Simulation summary

Compound; Space group; System; Theory; Remark; Result
monoclinic hafnium oxide; P21/c, #14; S_O–Sr_Hf complex, charge -1, spin 1/2, on the O site with 3 Hf at a mean 2.08 Å, about C1 symmetry; HSE; this charge is never the stable one; "net spin on all the Hf atoms 0.00 electrons; net spin on all the O atoms 0.41 electrons; net spin on all the S atoms 0.58 electrons; net spin on all the Sr atoms 0.02 electrons"
amorphous indium gallium zinc oxide with an atomic ratio of In:Ga:Zn = 1:4:1; -; "Zn atom (neighbours O at 1.88, 1.93, 2.04 and 2.09 Å; nearest metal Ga at 2.93 Å; 2.67 Å from the defect) at an O vacancy (charge +2; the missing O was bonded to 2 Ga and 1 Zn; nearest metals Ga at 2.0 Å, Ga at 2.3 Å, Ga at 2.6 Å, Zn at 2.7 Å and In at 3.4 Å)"; r²SCAN; "such values missed their lab check; a learned potential made the glass; includes a lasting rearrangement of the glass"; "quadrupole coupling C_Q of ⁶⁷Zn 27.0 MHz; field-gradient asymmetry η 0.81"
gallium arsenide (GaAs); F-43m, #216; P_Ga substitutional defect at a 30° Shockley partial with Ga core, Burgers vector 1/6⟨112⟩, line along ⟨110⟩, glide plane (111), core structure: glide set, with its core atoms paired along the line, one defect per 16.0 Å of line; HSE06 on r2SCAN geometries; "not checked against measurements; includes the potential of a charged line, which depends on the cell"; "transition level above the bulk valence band (+2/+1, at the core) 0.90 eV; transition level above the bulk valence band (+1/0, at the core) 0.97 eV"
H-passivated Si(100)-2×1 surface made up of H–Si–Si–H dimers; -; band of the Si-H stretch of SiH bonded to three Si (4 modes per cell) at the reacting site before the step Si-H* + Mo(NtBu)2(NMe2)2 → Si-Mo(NtBu)2(NMe2)* + HNMe2, 1.2 nm² cell; r2SCAN+rVV10; not checked against measurements; infrared intensity (per cell, field normal to the surface) 71 km/mol
α-Al2O3; R-3c; C on Al's site next to Ga on Al's site, charge +2, C1 symmetry, local vibrational mode: the highest of 3; r²SCAN; "its lab check passed, but had no case like this; a nearby empty level may soften the modes too much"; "harmonic wavenumber 1413 cm-1; harmonic wavenumber (¹³C in place of ¹²C at the defect's C) 1372 cm-1; harmonic wavenumber (¹⁸O in place of ¹⁶O at an O 1.29 Å from the defect's C) 1402 cm-1"
rutile-TiO2(110), adsorbate-free; -; reaction N2H4 → NHNH2* + H* (dissociative adsorption), 1.15 nm² cell; transition-state theory on rev-vdW-DF2//r2SCAN+rVV10; "r2SCAN+rVV10 missed its lab check on barriers; sensitive to the slab's thickness"; "log10 of the rate constant of crossing the barrier in s⁻¹ (from the adsorbed state, 100 °C) 6.5; log10 of the rate constant of crossing the barrier in s⁻¹ (from the adsorbed state, 200 °C) 7.8; log10 of the rate constant of crossing the barrier in s⁻¹ (from the adsorbed state, 300 °C) 8.6; log10 of the rate constant of crossing the barrier in s⁻¹ (from the adsorbed state, 400 °C) 9.2"
cleavage of the Si-C bond in SiF3-CH2Cl by aqueous HF2⁻, a cluster model for as-deposited and plasma-treated low-k dielectrics; -; 3 further explicit waters, etchant at 1 mol/L, associative path; ωB97M-V/C-PCM//B3LYP-D4; this method missed its lab check; "Gibbs energy barrier at 25 °C (largest rise from the reactants or any minimum reached first) 85.7 kJ/mol; log10 of the Eyring rate per bond in s⁻¹ (25 °C, 1 mol/L of etchant) -2.2"
4H-SiC; P63mc; Ti on Si's site next to interstitial F, 4H polytype, charge 0, spin 1/2, on the quasi-cubic site of Si, about Cs symmetry, nucleus: Ti with 1 F at 1.87 Å, 4 C at 1.99 to 2.20 Å and 3 Si at 2.53 to 2.58 Å, part of the defect and with the most spin; HSE; "transition-metal guests' couplings missed their lab check; this charge is never the stable one; much of the isotropic part may be the PAW potential's error; the orbital term is left out, and may be large"; "principal ⁴⁷Ti hyperfine value (smallest in size) 12.9 MHz; principal ⁴⁷Ti hyperfine value (middle in size) 23.3 MHz; principal ⁴⁷Ti hyperfine value (largest in size) 51.9 MHz; core-polarization part of the isotropic ⁴⁷Ti hyperfine coupling 39.5 MHz"
clean β-Mo2N-structure W2N(001), tetragonal phase; -; ordered monolayer of the carboxylic acid C19H38O2 (R-COOH → RCOO* + ½ H2, R = octadecyl), 3.64 molecules per nm², 2 per cell; BEEF-vdW on rev-vdW-DF2 geometries; "not checked against measurements; the uncoated surface has a lower, rebuilt form"; reaction energy per molecule (from the uncoated surface and the gas, negative if favourable) -3.74 eV
h-BN; P63/mmc; Al on B's site next to C on B's site, at the measured lattice, charge 0, C1 symmetry, atom: the defect's C, with 3 N as neighbours; RPBE; -; single-atom (Einstein) wavenumber (stiffest axis, with all other atoms held) 1181 cm-1
tungsten mononitride (WN); Pm-3m, #221; Ca_W defect; RPBE on r2SCAN geometries; not checked against measurements; solution energy (against bulk Ca and bulk W) 2.57 eV
a-Ga2O3; -; "Ga atom (bonded to 5 O; 2.14 Å from the defect) at an O vacancy (charge +2; the missing O was bonded to 3 Ga; nearest metals Ga at 1.8 Å, Ga at 2.1 Å, Ga at 2.4 Å, Ga at 2.8 Å and Ga at 3.3 Å)"; r²SCAN; "not checked against measurements; a learned potential made the glass; the structure isn't a minimum in HSE06; includes a lasting rearrangement of the glass; without the cell's charged background, about 0.2 eV higher per unit of positive charge; with the core hole its sign may differ"; "initial-state Ga 1s binding-energy shift (relative to its element's mean in the defect-free film) 0.15 eV; initial-state Ga 1s binding-energy shift (relative to the same atom without the defect) 0.12 eV"
elementary step HCOOH* → CHOH* + O* on CH2CHCH2-covered Ir(211) with 1.8 preadsorbed CH2CHCH2 per nm²; -; 1.09 nm² cell; optB88-vdW//rev-vdW-DF2; the same calculation in rev-vdW-DF2 missed its lab check on clean surfaces' barriers; "activation barrier from the adsorbed reactant 0.68 eV; reverse activation barrier from the separately adsorbed products 1.19 eV; energy of the transition state less that on the clean surface, both relative to the gas 0.05 eV"
silica (SiO2); P41212, #92; (001) facet, α-cristobalite structure, 20.7 Å slab, cut between atomic planes 0.79 Å apart, with O outermost on both sides, reconstructed in a cell of 4.97 × 9.94 Å; r²SCAN; "may depend on the slab's thickness; the slab may have begun to change phase, so it may depend on the thickness; may be a surface state"; depth of the highest filled level below the vacuum level 8.44 eV
gas-phase reaction Al(OH)2Cl + H2O → Al(OH)3 + HCl; -; -; collision-limit rate theory on ωB97M-V//ωB97X-D3(BJ); "this method missed its lab check on rates; no saddle was found, and the real rate may be far lower"; "log10 of an upper bound on the rate constant in cm³ molecule⁻¹ s⁻¹ (100 °C, high-pressure limit) -13.0; log10 of an upper bound on the rate constant in cm³ molecule⁻¹ s⁻¹ (200 °C, high-pressure limit) -12.4; log10 of an upper bound on the rate constant in cm³ molecule⁻¹ s⁻¹ (300 °C, high-pressure limit) -11.9; log10 of an upper bound on the rate constant in cm³ molecule⁻¹ s⁻¹ (400 °C, high-pressure limit) -11.6"
interstitial O in amorphous In-Ga-Zn oxide (In:Ga:Zn = 2:1:1); -; charge -1, with O bonded to Zn at 1.94 Å, Zn at 1.99 Å, Zn at 2.14 Å, In at 2.42 Å; r²SCAN; a learned potential made the glass; Bader charge of that O -1.02 e
Ruddlesden-Popper Sr5Ti4O13 with 2 Pb for Sr in 2 formula units; -; lowest arrangement found, stress-free, space group P-1, the ideal Ruddlesden-Popper cell's axes a ≤ b; GGA-PBEsol; the same calculation in r2SCAN+rVV10 missed its lab check; "soft-mode frequency along a 41 cm-1; soft-mode frequency along b 95 cm-1; soft-mode frequency along c 60 cm-1; soft-mode share of the ionic permittivity along a 0.64; soft-mode share of the ionic permittivity along b 0.11; soft-mode share of the ionic permittivity along c 0.16"
elementary step SiF2N(CH3)2* + * → SiFN(CH3)2* + F* on Mo5Si3(110) with Si termination; -; -; optB88-vdW//rev-vdW-DF2; the same calculation in rev-vdW-DF2 missed its lab check; activation barrier from the adsorbed reactant 0.87 eV
SiF3* → SiF2* + F* on Co/Si-terminated CoSi2(110); -; -; harmonic transition-state theory on rev-vdW-DF2; this method missed its lab check on barriers; "log10 of the forward rate constant in s⁻¹ (200 °C) 7.5; log10 of the forward rate constant in s⁻¹ (300 °C) 8.4; log10 of the forward rate constant in s⁻¹ (400 °C) 9.1; log10 of the backward rate constant in s⁻¹ (300 °C, per site at unit coverages) 11.7"
Ti substituting for Al at the Al3Sc(111)/Ta-terminated WC-type TaN(0001) coincidence interface; -; one solute atom per 0.87 nm², matched at 1:4 surface cells, rotated by 0°, TaN strained by -1.6% and -1.6%; GGA-PBEsol; "the same calculation in r2SCAN missed its lab check; an idealized interface, with no sites tried inside the TaN; the conductor would break within itself first"; Rice-Wang change in the work of separation per solute atom (negative if embrittling) (solute on the TaN fracture surface) 0.92 eV
ordered Mg0.25Zn0.75Se; P-43m, #215; Ga_Zn defect, an ordered alloy; DD-RSH-CAM; -; "distance from the Ga atom to its nearest neighbour, Se (charge +1) 2.42 Å; displacement of the Ga atom from the lattice site (charge +1) 0.00 Å; distance from the Ga atom to its nearest neighbour, Se (charge -1) 2.59 Å; displacement of the Ga atom from the lattice site (charge -1) 1.57 Å"
GaF3(01-12) at its sixfold site; -; reaction Ga* + 3 F* + 2 Si(CH3)3(OCH3)(g) → Ga vacancy + GaF(OCH3)2(g) + 2 SiF(CH3)3(g) at a top Ga atom (originally bonded to 6 F), 2.01 nm² cell; ωB97M-V//r2SCAN+rVV10; r2SCAN+rVV10 missed its lab check on which materials etch; overall reaction energy per atom removed 3.82 eV
(Mg, Ti)-codoped w-GaN with Mg on 16.7% and Ti on 16.7% of cation sites; -; (0001) film at 0% biaxial strain, one quasi-random Ga32Mg8Ti8N48 cell, uniform polarization reversal through the layered hexagonal structure; HSE06 on r2SCAN+rVV10 geometries; -; computed band gap (at the transition state) 2.2 eV
ligand-exchange reaction SiH2(CH3)[N(CH3)2] + BH3 → SiH3N(CH3)2 + BH2CH3 in the gas phase; -; -; transition-state theory with Eckart tunneling on r2SCAN-D4//ωB97X-D3(BJ); not checked against measurements; "log10 of the rate constant in cm³ molecule⁻¹ s⁻¹ (100 °C, high-pressure limit) -16.8; log10 of the rate constant in cm³ molecule⁻¹ s⁻¹ (200 °C, high-pressure limit) -16.3; log10 of the rate constant in cm³ molecule⁻¹ s⁻¹ (300 °C, high-pressure limit) -15.9; log10 of the rate constant in cm³ molecule⁻¹ s⁻¹ (400 °C, high-pressure limit) -15.6"